Relaxed structures from a DFT study of these cases:
- a Ga vacancy with added H near the interface of Al2O3 on GaN(0001)
- a Ga vacancy near the interface of Al2O3 on GaN(0001)

They can include metastable forms and reference structures, such as a clean host or a free molecule. Learned potentials proposed many of the starting structures, and made any amorphous part.

A periodic cell (Al52Ga74H5N75O79, charge +1, net moment 1 μB), relaxed in r2SCAN:
285
Lattice="11.4785 0 0 -0.4415 11.47 0 -0.3313 -0.3754 23.6772" pbc="T T T"
N 7.856 5.496 0.041
N 0.788 10.088 0.033
N 8.735 2.458 0.101
N 2.521 4.003 0.082
N 10.947 4.788 0.11
N 6.959 8.552 0.147
N 6.534 0.174 0.221
N 0.331 1.689 0.18
N 4.745 6.261 0.157
N 1.681 7.063 0.244
N 3.901 9.364 0.182
N 10.04 7.832 0.289
N 9.146 10.887 0.279
Ga 5.152 1.484 0.661
Ga 2.154 2.193 0.688
Ga 10.469 3.013 0.747
Ga 7.349 3.736 0.659
Ga 4.306 4.47 0.74
Ga 2.539 10.625 0.729
Ga 8.294 0.735 0.833
Ga 1.217 5.245 0.784
Ga 9.573 6.004 0.788
Ga 6.548 6.749 0.758
Ga 3.479 7.572 0.8
Ga 0.338 8.359 0.819
Ga 5.665 9.83 0.808
Ga 10.96 11.339 0.778
Ga 8.68 9.082 0.872
N 5.183 1.449 2.657
N 2.11 2.21 2.663
N 10.499 2.981 2.706
N 7.393 3.735 2.667
N 4.304 4.497 2.708
N 1.226 5.272 2.733
N 9.611 6.021 2.745
N 6.526 6.793 2.723
N 3.435 7.567 2.744
N 5.647 9.864 2.75
N 2.539 10.629 2.701
N 10.952 11.384 2.728
N 8.283 0.702 2.765
N 0.354 8.337 2.76
N 8.72 9.097 2.799
Ga 3.431 0.945 3.327
Ga 0.352 1.708 3.342
Ga 5.64 3.221 3.322
Ga 2.547 3.982 3.349
Ga 7.839 5.504 3.345
Ga 4.762 6.278 3.348
Ga 6.507 0.192 3.356
Ga 8.728 2.492 3.357
Ga 10.943 4.754 3.372
Ga 1.673 7.049 3.381
Ga 10.058 7.809 3.374
Ga 6.954 8.574 3.39
Ga 3.87 9.361 3.353
Ga 0.794 10.12 3.386
Ga 9.176 10.893 3.376
N 6.515 0.195 5.307
N 3.423 0.957 5.287
N 0.347 1.715 5.301
N 8.74 2.485 5.315
N 5.641 3.239 5.285
N 2.538 3.998 5.31
N 10.944 4.761 5.326
N 7.845 5.529 5.298
N 4.757 6.303 5.304
N 1.663 7.056 5.335
N 10.06 7.821 5.329
N 6.961 8.6 5.333
N 3.868 9.366 5.305
N 0.782 10.123 5.335
N 9.178 10.899 5.323
Ga 5.183 1.465 5.941
Ga 7.404 3.753 5.944
Ga 4.31 4.515 5.923
Ga 9.607 6.032 5.944
Ga 6.528 6.809 5.944
Ga 3.432 7.582 5.944
Ga 8.737 9.113 5.949
Ga 2.553 10.65 5.946
Ga 11.38 -0.056 5.963
Ga 8.284 0.699 5.953
Ga 2.101 2.219 5.968
Ga 10.506 2.981 5.974
Ga 1.222 5.273 5.983
Ga 0.342 8.337 5.965
Ga 5.63 9.884 5.951
N -0.088 -0.056 7.91
N 8.293 0.688 7.905
N 5.177 1.472 7.885
N 2.096 2.223 7.929
N 10.52 2.977 7.934
N 7.417 3.758 7.889
N 4.31 4.531 7.866
N 9.609 6.03 7.888
N 6.545 6.83 7.886
N 3.426 7.593 7.893
N 0.345 8.34 7.936
N 8.758 9.12 7.893
N 5.629 9.898 7.896
N 2.553 10.656 7.886
N 1.216 5.282 7.953
Ga 6.512 0.219 8.549
Ga 8.739 2.471 8.538
Ga 5.639 3.255 8.5
Ga 4.774 6.318 8.492
Ga 10.056 7.808 8.521
Ga 6.98 8.633 8.51
Ga 3.863 9.381 8.538
Ga 0.795 10.13 8.519
Ga 3.427 0.957 8.58
Ga 0.35 1.695 8.631
Ga 2.571 4 8.554
Ga 10.906 4.77 8.585
Ga 7.85 5.543 8.557
Ga 1.677 7.076 8.557
Ga 9.197 10.898 8.569
N 5.638 3.284 10.418
N 4.79 6.344 10.41
N 9.813 7.694 10.432
N 6.981 8.688 10.436
N 0.882 10.353 10.427
N 6.489 0.267 10.492
N 3.412 0.973 10.532
N 8.742 2.472 10.471
N 2.599 4.01 10.513
N 7.821 5.546 10.513
N 1.744 7.023 10.532
N 3.854 9.396 10.48
N 9.223 10.907 10.515
N 0.349 1.679 10.623
N 10.88 4.768 10.557
H 1.057 7.662 10.943
Ga 7.393 3.736 11.06
Ga 4.383 4.58 11.081
Ga 1.214 5.232 11.053
Ga 6.525 6.884 11.081
Ga 3.518 7.614 11.118
Ga 8.75 9.157 11.127
Ga 5.638 9.942 11.062
Ga 8.278 0.695 11.172
Ga 5.165 1.555 11.17
Ga 2.128 2.249 11.232
Ga 10.469 2.954 11.156
Ga 2.596 10.661 11.238
Ga -0.09 -0.148 11.321
Ga 9.542 5.992 11.338
H 8.317 0.611 12.701
O 6.635 7.394 12.835
O 4.819 1.962 12.926
O 7.322 3.38 12.875
O 4.78 4.788 12.912
O 1.087 5.047 12.867
O 3.904 7.494 12.901
O 9.11 8.963 12.916
O 5.365 9.972 12.874
O 1.831 2.485 13.07
O 10.377 3.014 13.076
O 9.026 6.091 13.147
O -0.192 10.745 13.063
O 2.599 10.877 13.097
O 0.198 7.839 13.453
Al 8.195 7.676 13.699
Al 5.607 3.322 13.752
Al 0.475 3.615 13.829
Al 5.334 8.35 13.823
Al 8.716 2.892 13.898
Al 4.022 6.051 13.946
Al 4.201 10.846 13.935
Al 0.824 6.376 14.022
Al 10.669 9.215 14.005
Al 1.158 11.227 14.318
Al 2.815 2.458 14.573
O 8.643 1.307 14.736
O -0.318 5.173 14.848
O 2.443 6.151 14.802
Al 9.305 5.701 14.948
O 6.971 8.61 14.868
O 5.509 0.459 15.001
O 4.119 3.632 15.001
O 4.262 9.39 14.97
O 0.375 0.865 15.112
O 5.106 6.846 15.055
O 9.509 7.555 15.142
O 3.003 0.803 15.241
O 6.64 2.953 15.227
O 8.961 3.978 15.217
O 9.477 10.214 15.198
O 0.768 9.777 15.288
Al 10.131 0.479 15.364
O 1.343 3.185 15.405
Al 7.012 1.146 15.581
O 7.497 5.889 15.708
Al 7.992 9.615 15.943
Al 6.507 7.303 16.145
Al 7.444 4.179 16.326
Al 4.48 0.833 16.494
Al 2.403 6.465 16.541
O 7.268 11.078 16.54
Al 0.6 1.954 16.637
Al -0.18 5.001 16.641
Al 4.342 3.964 16.741
Al 4.05 9.132 16.658
O 10.316 1.366 16.87
O 0.742 6.401 16.944
O 2.554 8.201 16.855
Al 0.985 9.16 16.896
O 9.721 5.786 16.994
Al 9.596 7.574 17.03
O 7.954 8.274 17.124
O 6.135 1.408 17.198
O 3.81 2.367 17.278
O 5.913 4.49 17.398
O 5.304 8.028 17.354
O 10.78 8.856 17.422
O 3.95 10.737 17.446
O -0.08 3.497 17.537
O 3.242 5.208 17.451
O 8.489 3.779 17.804
Al 9.569 2.429 18.035
Al 7.147 0.344 18.065
O 1.505 1.382 18.115
O 1.56 9.86 18.496
Al 9.051 5.327 18.709
O 8.48 1.165 18.77
Al 3.277 2.309 18.957
O 9.693 7.207 19.017
Al 5.059 7.662 19.069
Al 10.264 9.277 19.1
Al 1.517 -0.024 19.216
Al 5.879 4.623 19.215
O 5.895 10.768 19.232
Al 4.077 10.643 19.345
O -0.638 10.996 19.302
Al 0.291 3.437 19.408
O 2.112 3.662 19.357
Al 2.915 5.306 19.381
O 3.738 8.801 19.437
O 8.678 10.1 19.364
O 10.553 2.161 19.532
O 10.689 4.93 19.498
O 4.639 6 19.461
O 1.669 6.632 19.477
O 3.386 0.601 19.605
Al 9.849 0.47 19.679
O 4.785 3.26 19.68
O 7.523 5.197 19.715
Al 1.933 8.436 19.653
Al -0.198 6.653 19.814
O 6.49 8.073 19.941
Al 7.103 9.666 19.852
O 0.105 8.495 20.082
O 1.565 -0.277 21.143
O 0.526 3.592 21.33
O 3.028 5.122 21.311
O 3.973 10.62 21.324
O 9.31 0.614 21.416
O 6.714 2.066 21.354
Al 5.223 2.927 21.543
O 5.799 4.754 21.539
O 2.028 8.649 21.477
O 3.397 2.276 21.569
O 8.948 3.847 21.583
Al 7.594 5.123 21.639
O 10.789 6.318 21.567
O 7.225 9.748 21.629
Al 3.159 0.451 21.663
O 8.016 6.91 21.733
O 4.823 7.638 21.752
O 10.019 9.256 21.75
Al 0.462 9.587 21.751
Al 8.338 2.121 21.88
Al 2.225 3.629 21.865
Al 10.598 4.516 21.887
Al 6.624 8.059 21.876
Al 4.471 5.889 21.958
Al 3.658 9.001 21.995
Al 9.625 7.52 22.133
Al 8.749 10.464 22.132
H -0.018 1.294 22.835
H 6.234 -0.227 22.876
H 1.343 6.715 22.9
N 3.087 0.508 23.651
N 5.254 2.863 23.653

A periodic cell (Al52Ga74H5N75O79, net moment 2 μB), relaxed in r2SCAN:
285
Lattice="11.4785 0 0 -0.4415 11.47 0 -0.3313 -0.3754 23.6772" pbc="T T T"
N 7.861 5.502 0.042
N 0.793 10.094 0.037
N 8.741 2.462 0.107
N 2.526 4.011 0.09
N 10.953 4.793 0.122
N 6.539 0.179 0.227
N 0.337 1.695 0.187
N 4.749 6.268 0.164
N 6.963 8.558 0.151
N 3.905 9.371 0.189
N 1.685 7.069 0.251
N 10.046 7.837 0.293
N 9.152 10.892 0.285
Ga 5.16 1.49 0.671
Ga 2.159 2.199 0.701
Ga 7.356 3.742 0.671
Ga 2.544 10.632 0.741
Ga 8.299 0.74 0.844
Ga 10.474 3.017 0.761
Ga 4.313 4.476 0.752
Ga 1.223 5.251 0.798
Ga 9.577 6.009 0.8
Ga 6.554 6.755 0.768
Ga 3.484 7.578 0.812
Ga 0.343 8.364 0.829
Ga 5.671 9.836 0.819
Ga 10.965 11.345 0.79
Ga 8.684 9.087 0.882
N 5.188 1.457 2.662
N 2.114 2.217 2.671
N 10.503 2.987 2.715
N 7.397 3.742 2.673
N 4.309 4.504 2.715
N 1.23 5.279 2.742
N 6.53 6.8 2.729
N 2.543 10.637 2.708
N 10.955 11.391 2.735
N 8.287 0.708 2.772
N 9.614 6.028 2.752
N 3.439 7.575 2.752
N 0.357 8.345 2.767
N 8.724 9.103 2.806
N 5.652 9.87 2.757
Ga 3.435 0.954 3.335
Ga 0.355 1.716 3.35
Ga 5.642 3.23 3.33
Ga 6.509 0.2 3.363
Ga 8.729 2.5 3.365
Ga 2.551 3.992 3.357
Ga 10.945 4.762 3.379
Ga 7.84 5.512 3.353
Ga 4.764 6.287 3.356
Ga 1.676 7.058 3.389
Ga 10.06 7.816 3.382
Ga 6.955 8.582 3.398
Ga 3.873 9.37 3.361
Ga 0.797 10.129 3.393
Ga 9.178 10.901 3.384
N 6.52 0.201 5.314
N 3.429 0.964 5.294
N 0.351 1.72 5.308
N 8.744 2.49 5.324
N 5.646 3.245 5.293
N 2.543 4.005 5.318
N 10.948 4.766 5.334
N 7.849 5.535 5.306
N 4.762 6.309 5.312
N 1.668 7.062 5.343
N 10.064 7.827 5.337
N 6.965 8.605 5.341
N 3.873 9.373 5.313
N 0.787 10.129 5.342
N 9.183 10.904 5.331
Ga 5.19 1.47 5.945
Ga 7.409 3.757 5.948
Ga 4.317 4.52 5.927
Ga 9.612 6.036 5.948
Ga 6.534 6.813 5.948
Ga 3.439 7.588 5.948
Ga 2.56 10.655 5.949
Ga 11.386 -0.052 5.966
Ga 8.29 0.703 5.957
Ga 2.107 2.224 5.971
Ga 10.511 2.985 5.977
Ga 1.227 5.278 5.985
Ga 0.347 8.342 5.968
Ga 8.742 9.117 5.953
Ga 5.637 9.889 5.955
N -0.084 -0.051 7.917
N 8.296 0.694 7.912
N 5.182 1.479 7.893
N 2.1 2.23 7.935
N 10.522 2.982 7.941
N 7.42 3.764 7.898
N 4.314 4.539 7.873
N 9.612 6.036 7.895
N 6.548 6.837 7.894
N 3.43 7.601 7.9
N 0.349 8.346 7.943
N 8.762 9.125 7.901
N 5.635 9.905 7.904
N 2.558 10.664 7.893
N 1.22 5.289 7.96
Ga 8.741 2.478 8.539
Ga 5.64 3.263 8.502
Ga 4.776 6.326 8.493
Ga 10.059 7.814 8.523
Ga 6.982 8.641 8.511
Ga 3.867 9.391 8.538
Ga 0.8 10.138 8.52
Ga 6.515 0.228 8.551
Ga 3.43 0.966 8.58
Ga 0.353 1.703 8.63
Ga 2.573 4.008 8.554
Ga 10.909 4.777 8.584
Ga 7.851 5.55 8.557
Ga 1.681 7.084 8.557
Ga 9.199 10.906 8.569
N 5.64 3.29 10.425
N 4.791 6.351 10.416
N 9.818 7.697 10.437
N 6.985 8.693 10.442
N 0.887 10.358 10.432
N 6.493 0.274 10.501
N 3.417 0.982 10.537
N 8.744 2.478 10.477
N 2.601 4.019 10.518
N 7.822 5.55 10.519
N 1.746 7.032 10.537
N 3.859 9.404 10.486
N 9.227 10.912 10.521
N 0.353 1.685 10.628
N 10.883 4.772 10.562
H 1.058 7.672 10.943
Ga 7.396 3.74 11.061
Ga 4.386 4.587 11.081
Ga 1.216 5.239 11.053
Ga 6.529 6.89 11.081
Ga 3.521 7.622 11.117
Ga 8.755 9.161 11.124
Ga 5.644 9.948 11.062
Ga 8.283 0.7 11.172
Ga 5.168 1.561 11.173
Ga 2.131 2.256 11.229
Ga 10.473 2.958 11.154
Ga 2.601 10.67 11.236
Ga -0.085 -0.144 11.319
Ga 9.543 5.995 11.336
H 8.326 0.623 12.704
O 6.636 7.397 12.84
O 4.822 1.966 12.936
O 7.325 3.387 12.882
O 4.779 4.793 12.919
O 1.09 5.052 12.87
O 3.905 7.502 12.905
O 9.113 8.969 12.92
O 5.372 9.978 12.879
O 1.836 2.49 13.072
O 10.382 3.019 13.081
O -0.189 10.75 13.067
O 2.604 10.887 13.102
O 9.029 6.096 13.152
O 0.203 7.848 13.466
Al 8.198 7.68 13.697
Al 5.611 3.328 13.755
Al 0.482 3.618 13.829
Al 5.337 8.356 13.823
Al 8.722 2.897 13.897
Al 4.024 6.06 13.947
Al 4.206 10.851 13.936
Al 0.826 6.38 14.023
Al 10.67 9.223 14.001
Al 1.162 11.235 14.318
Al 2.823 2.465 14.572
O 8.645 1.315 14.742
O 2.445 6.157 14.806
O -0.316 5.179 14.853
O 6.973 8.615 14.871
O 5.511 0.461 15.01
O 4.124 3.636 15.011
Al 9.307 5.706 14.951
O 4.265 9.395 14.974
O 0.376 0.876 15.107
O 5.107 6.852 15.06
O 9.507 7.559 15.148
O 6.639 2.958 15.236
O 8.962 3.982 15.219
O 9.482 10.219 15.201
O 3.005 0.813 15.25
O 0.777 9.793 15.298
Al 10.135 0.485 15.363
O 1.349 3.192 15.408
Al 7.013 1.152 15.586
O 7.496 5.892 15.717
Al 7.997 9.619 15.945
Al 6.509 7.309 16.147
Al 7.447 4.182 16.332
Al 4.48 0.838 16.501
Al 2.405 6.468 16.546
O 7.272 11.081 16.543
Al 0.607 1.955 16.636
Al -0.179 5.002 16.645
Al 4.349 3.967 16.749
Al 4.052 9.136 16.661
O 10.322 1.363 16.872
O 2.555 8.204 16.858
Al 0.99 9.171 16.901
O 9.723 5.79 16.996
O 0.748 6.396 16.957
Al 9.598 7.579 17.034
O 7.956 8.28 17.128
O 6.14 1.41 17.205
O 3.817 2.372 17.291
O 5.92 4.491 17.411
O 5.307 8.033 17.357
O 10.785 8.861 17.425
O -0.083 3.495 17.536
O 3.249 5.214 17.454
O 3.953 10.741 17.451
O 8.497 3.781 17.807
Al 9.581 2.434 18.036
Al 7.154 0.346 18.069
O 1.504 1.379 18.111
O 1.564 9.865 18.502
Al 9.056 5.33 18.713
O 8.488 1.17 18.77
Al 3.295 2.319 18.975
O 9.697 7.214 19.018
Al 5.063 7.668 19.074
Al 10.268 9.279 19.107
Al 1.521 -0.018 19.22
Al 5.887 4.629 19.23
O 5.899 10.773 19.236
O -0.634 10.998 19.31
Al 0.297 3.444 19.412
O 2.117 3.667 19.351
Al 2.922 5.31 19.387
O 3.741 8.806 19.435
O 8.681 10.104 19.358
Al 4.081 10.648 19.351
O 10.562 2.165 19.535
O 10.701 4.939 19.484
O 4.645 6.006 19.46
O 1.677 6.637 19.484
O 3.391 0.606 19.607
Al 9.853 0.474 19.684
O 4.793 3.266 19.692
O 7.533 5.202 19.721
Al 1.938 8.441 19.66
Al -0.193 6.656 19.817
O 6.494 8.078 19.944
Al 7.108 9.67 19.857
O 0.111 8.496 20.084
O 1.57 -0.271 21.147
O 0.533 3.606 21.331
O 3.037 5.125 21.314
O 3.975 10.624 21.326
O 9.313 0.618 21.418
O 6.724 2.079 21.353
O 5.805 4.765 21.538
O 2.034 8.657 21.48
O 3.397 2.282 21.567
Al 5.232 2.934 21.564
O 8.959 3.853 21.587
O 10.789 6.319 21.566
O 7.233 9.754 21.631
Al 3.162 0.457 21.678
Al 7.602 5.13 21.656
O 8.021 6.919 21.734
O 10.023 9.262 21.748
O 4.825 7.644 21.752
Al 0.467 9.594 21.763
Al 8.345 2.127 21.893
Al 2.23 3.636 21.881
Al 10.605 4.52 21.91
Al 6.628 8.066 21.888
Al 4.475 5.895 21.973
Al 3.662 9.007 22.01
Al 9.631 7.525 22.142
Al 8.754 10.47 22.143
H -0.013 1.3 22.843
H 6.242 -0.222 22.883
H 1.348 6.721 22.907
N 3.092 0.515 23.655
N 5.259 2.87 23.654

A periodic cell (Al52Ga74H5N75O79, net moment 2 μB), relaxed in r2SCAN:
285
Lattice="11.4785 0 0 -0.4415 11.47 0 -0.3313 -0.3754 23.6772" pbc="T T T"
N 7.862 5.5 0.041
N 0.793 10.093 0.037
N 8.741 2.461 0.107
N 2.526 4.009 0.09
N 10.954 4.792 0.121
N 6.54 0.179 0.228
N 0.337 1.693 0.187
N 4.75 6.268 0.163
N 6.964 8.558 0.15
N 3.906 9.371 0.189
N 1.686 7.068 0.25
N 10.046 7.836 0.293
N 9.153 10.891 0.285
Ga 5.16 1.489 0.672
Ga 2.159 2.197 0.701
Ga 7.356 3.741 0.67
Ga 4.314 4.475 0.75
Ga 2.545 10.632 0.741
Ga 8.3 0.738 0.845
Ga 10.475 3.015 0.761
Ga 1.223 5.25 0.797
Ga 9.577 6.008 0.799
Ga 6.555 6.754 0.767
Ga 3.485 7.577 0.811
Ga 0.343 8.364 0.829
Ga 5.672 9.835 0.819
Ga 10.966 11.343 0.791
Ga 8.685 9.086 0.883
N 5.188 1.455 2.663
N 2.114 2.214 2.671
N 10.504 2.983 2.715
N 7.398 3.739 2.673
N 4.311 4.502 2.713
N 1.23 5.276 2.741
N 6.532 6.799 2.727
N 2.543 10.635 2.707
N 10.957 11.388 2.736
N 8.289 0.705 2.774
N 9.614 6.026 2.751
N 3.441 7.574 2.751
N 0.357 8.343 2.767
N 8.725 9.102 2.807
N 5.653 9.869 2.757
Ga 3.435 0.951 3.337
Ga 5.643 3.228 3.33
Ga 6.51 0.199 3.364
Ga 0.356 1.712 3.352
Ga 8.73 2.497 3.365
Ga 2.552 3.988 3.354
Ga 10.944 4.759 3.376
Ga 7.841 5.51 3.353
Ga 4.767 6.284 3.352
Ga 1.677 7.056 3.386
Ga 10.061 7.814 3.382
Ga 6.957 8.58 3.398
Ga 3.874 9.371 3.36
Ga 0.798 10.126 3.395
Ga 9.181 10.899 3.387
N 6.522 0.2 5.315
N 3.429 0.958 5.298
N 0.353 1.714 5.312
N 8.745 2.487 5.324
N 5.647 3.243 5.293
N 2.546 4 5.314
N 10.947 4.761 5.33
N 7.85 5.532 5.305
N 4.766 6.305 5.307
N 1.67 7.058 5.339
N 10.066 7.823 5.336
N 6.967 8.604 5.341
N 3.873 9.376 5.312
N 0.789 10.125 5.344
N 9.187 10.902 5.335
Ga 5.191 1.467 5.946
Ga 7.41 3.754 5.948
Ga 4.318 4.518 5.926
Ga 9.613 6.032 5.947
Ga 6.536 6.811 5.947
Ga 3.444 7.587 5.935
Ga 11.391 -0.06 5.978
Ga 8.292 0.7 5.958
Ga 2.109 2.22 5.971
Ga 10.512 2.98 5.977
Ga 1.227 5.27 5.973
Ga 0.349 8.337 5.967
Ga 8.745 9.114 5.954
Ga 5.639 9.888 5.954
Ga 2.557 10.651 5.959
N -0.073 -0.063 7.933
N 8.299 0.691 7.913
N 5.182 1.477 7.893
N 2.102 2.228 7.935
N 10.524 2.975 7.941
N 7.42 3.761 7.898
N 4.314 4.539 7.873
N 1.217 5.275 7.942
N 9.613 6.031 7.895
N 6.551 6.835 7.894
N 3.442 7.603 7.883
N 0.354 8.338 7.941
N 8.766 9.121 7.902
N 5.637 9.905 7.904
N 2.55 10.66 7.907
Ga 8.741 2.475 8.539
Ga 5.64 3.262 8.502
Ga 4.777 6.328 8.489
Ga 1.69 7.072 8.522
Ga 10.063 7.808 8.523
Ga 6.984 8.64 8.511
Ga 3.869 9.39 8.537
Ga 6.516 0.227 8.551
Ga 3.43 0.965 8.582
Ga 0.356 1.698 8.63
Ga 2.572 4.006 8.551
Ga 10.909 4.772 8.58
Ga 7.851 5.547 8.557
Ga 0.803 10.126 8.557
Ga 9.201 10.902 8.571
N 5.638 3.291 10.425
N 4.798 6.353 10.414
N 9.817 7.697 10.438
N 6.984 8.697 10.443
N 6.493 0.279 10.5
N 3.41 0.976 10.537
N 8.745 2.477 10.477
N 2.6 4.012 10.518
N 7.822 5.55 10.519
N 1.873 6.92 10.463
N 3.859 9.415 10.484
N 0.847 10.161 10.502
N 9.231 10.913 10.522
N 0.356 1.671 10.629
N 10.877 4.765 10.56
H 0.644 9.233 10.882
Ga 7.395 3.738 11.06
Ga 4.384 4.589 11.08
Ga 1.2 5.231 11.059
Ga 6.536 6.895 11.084
Ga 3.535 7.643 11.128
Ga 8.754 9.164 11.125
Ga 5.644 9.955 11.062
Ga 8.284 0.699 11.173
Ga 5.159 1.56 11.171
Ga 2.13 2.25 11.234
Ga 10.476 2.946 11.154
Ga 2.578 10.674 11.223
Ga -0.068 -0.15 11.307
Ga 9.545 5.994 11.337
H 8.323 0.623 12.704
O 6.641 7.401 12.842
O 4.816 1.972 12.934
O 7.324 3.389 12.881
O 4.779 4.798 12.918
O 1.085 5.056 12.873
O 3.912 7.509 12.91
O 9.115 8.974 12.921
O 5.372 9.981 12.879
O 1.833 2.495 13.074
O 10.381 3.021 13.08
O -0.194 10.766 13.072
O 2.598 10.891 13.096
O 9.032 6.099 13.152
O 0.202 7.86 13.477
Al 8.203 7.684 13.7
Al 5.61 3.331 13.753
Al 0.478 3.622 13.833
Al 5.341 8.362 13.826
Al 8.721 2.899 13.897
Al 4.026 6.063 13.949
Al 4.202 10.855 13.932
Al 0.825 6.388 14.021
Al 10.67 9.238 14.005
Al 1.603 -0.226 14.318
Al 2.823 2.471 14.572
O 8.644 1.317 14.743
O 2.444 6.163 14.804
O -0.317 5.184 14.854
O 6.974 8.619 14.873
O 5.509 0.464 15.007
O 4.124 3.644 15.01
Al 9.306 5.708 14.952
O 4.263 9.4 14.973
O 0.376 0.885 15.111
O 5.109 6.855 15.061
O 3.004 0.819 15.248
O 6.637 2.96 15.235
O 8.961 3.984 15.218
O 9.503 7.56 15.15
O 9.482 10.224 15.204
O 0.775 9.804 15.301
Al 10.136 0.49 15.364
O 1.35 3.199 15.41
Al 7.012 1.154 15.585
O 7.496 5.893 15.718
Al 7.996 9.622 15.947
Al 6.51 7.312 16.149
Al 7.446 4.184 16.332
Al 4.48 0.841 16.499
Al 2.404 6.472 16.545
O 7.27 11.084 16.543
Al 0.606 1.96 16.639
Al -0.178 5.005 16.645
Al 4.348 3.971 16.749
Al 4.051 9.139 16.66
O 10.32 1.365 16.875
O 2.554 8.209 16.856
Al 0.989 9.176 16.902
O 9.723 5.792 16.997
O 0.748 6.399 16.958
Al 9.598 7.581 17.035
O 7.956 8.283 17.13
O 6.139 1.413 17.203
O 3.816 2.375 17.289
O 5.919 4.493 17.411
O 5.306 8.037 17.357
O 10.785 8.863 17.426
O 3.952 10.744 17.45
O -0.083 3.498 17.537
O 3.249 5.218 17.453
O 8.496 3.783 17.807
Al 9.578 2.435 18.038
Al 7.152 0.349 18.069
O 1.504 1.383 18.114
O 1.564 9.867 18.503
Al 9.056 5.331 18.713
O 8.486 1.172 18.772
Al 3.293 2.32 18.973
O 9.697 7.215 19.019
Al 5.063 7.669 19.074
Al 10.268 9.281 19.107
Al 1.521 -0.016 19.222
Al 5.886 4.63 19.231
O 5.899 10.774 19.236
O -0.634 11.001 19.311
Al 0.297 3.445 19.413
O 2.117 3.669 19.351
Al 2.921 5.312 19.387
O 3.741 8.808 19.435
O 8.681 10.106 19.358
Al 4.08 10.649 19.351
O 10.56 2.167 19.536
O 10.7 4.94 19.486
O 4.644 6.007 19.461
O 1.676 6.638 19.484
O 3.391 0.608 19.607
Al 9.853 0.476 19.684
O 4.792 3.266 19.691
O 7.533 5.203 19.722
Al 1.938 8.443 19.66
Al -0.193 6.657 19.818
O 6.494 8.08 19.943
Al 7.108 9.672 19.856
O 0.111 8.498 20.084
O 1.57 -0.27 21.148
O 0.533 3.606 21.33
O 3.037 5.125 21.314
O 3.975 10.625 21.326
O 9.313 0.618 21.419
O 6.724 2.079 21.352
O 5.805 4.765 21.537
O 2.034 8.658 21.48
O 3.397 2.282 21.568
Al 5.232 2.933 21.563
O 8.958 3.853 21.587
O 10.79 6.32 21.567
O 7.233 9.755 21.631
Al 3.162 0.457 21.678
Al 7.602 5.129 21.656
O 8.021 6.919 21.733
O 10.023 9.262 21.748
O 4.826 7.645 21.752
Al 0.467 9.595 21.763
Al 8.345 2.127 21.893
Al 2.23 3.636 21.881
Al 10.605 4.52 21.909
Al 6.629 8.067 21.887
Al 4.475 5.895 21.972
Al 3.662 9.008 22.01
Al 9.63 7.525 22.142
Al 8.755 10.47 22.143
H -0.012 1.298 22.843
H 6.242 -0.222 22.883
H 1.349 6.72 22.907
N 3.093 0.514 23.656
N 5.26 2.869 23.654
